Simulation summary

formula	case	theory	remark	harmonic wavenumber [cm-1]
α-cristobalite SiO2(101) surface with 4.9 single silanol groups per nm²	band of the antisymmetric N-H stretch of NH2 bonded to Hf (one mode per cell) at the reacting site after the step O-HfBr3* + NH3 → O-HfBr2(NH2)* + HBr (earlier: HfBr4 binds at O-H and loses Br as HBr), 1.6 nm² surface cell	GGA-PBEsol	such values missed their lab check in r2SCAN+rVV10; another conformer than in r2SCAN+rVV10; the product may have lower forms	3478